DFT results

r2SCAN gives a (10-17)-oriented ilmenite-type LiNbO₃ surface (R-3) (O termination above half a layer of Li, O and Nb₂O₂, from the bulk band edges) a conduction band minimum below the vacuum level of 3.23 eV. When LiNbO3 (R3c) is measured, the electron affinity is 1.5 eV.
r2SCAN+rVV10 predicts that O and Se on each other's sites in α-Bi2O2(SeO3) (Aem2) (charge: 0) (remark: ends as another defect, in which an exchanged atom lies far from the site that it was given) has a formation energy of a close antisite pair of 6.04 eV.